First-principles data

## BiSbTe3 (Pmn2_1, #31)
TM results
harmonic average of the effective mass of holes over crystal directions: 0.611 m0
lab value: BiSbTe3 (R-3m): hole mass = 0.14 m_e (single crystal, cyclotron mass, field normal to sample surface, p-type metallic sample, Shubnikov-de Haas oscillations)

## BaCaTi2O6 (Pmm2)
r2SCAN+rVV10 results
harmonic average of the effective mass of holes over crystal directions: 1.245 m0